First-principles data

When In3Te2 (R-3m) is calculated with DFT-r2SCAN, the computed band gap is 0.00 eV.
We ran r2SCAN+rVV10 on Ca3HgPt8 (R3m) and found that its volume is 18.2 A^3/atom.